Calculated properties

* low-cristobalite SiO₂(101) (single-silanol coverage: 4.9 nm⁻²), band of the C-C stretch of CH3 bonded to C (the lower in wavenumber of 2 such; 2 modes per cell) at the reacting site after the step O-SiMe3* + [AlMe2(OiPr)]2 → O-Al2Me3(OiPr)2* + SiMe4 (earlier: SiMe3(NMe2) binds at O-H and loses NMe2 as HNMe2), slab model with a cell area of 1.6 nm²: r2SCAN+rVV10 (remark: the product may have lower forms) mean length of the bonds involved in the stretch 1.514 Å, Cartesian interatomic force constant along the bond 19.0 eV/Å², portion of the band attributable to the stated motion 63 %
* Ru(0001), with a quarter layer of O in hcp hollows (2×2), band of the symmetric N-C stretch of CH3 bonded to N (4 modes per cell) at the reacting site after the step Hf(NMe2)4 → Hf(NMe2)3* + NMe2*, 1.0 nm² cell: rev-vdW-DF2 (remark: the product may have lower forms) mean length of the bonds involved in the stretch 1.465 Å
* hydroxylated m-HfO₂(001) with 7.6 bridging OH/nm², band of the Mo-O stretch of O bonded to Hf and Mo (one mode per cell) at the reacting site before the step O-H* + O-MoO2Cl* → (O)2MoO2* + HCl (earlier: MoO2Cl2 binds at O-H and loses Cl as HCl), slab model with a cell area of 1.1 nm²: rev-vdW-DF2 mean length of the bonds involved in the stretch 1.761 Å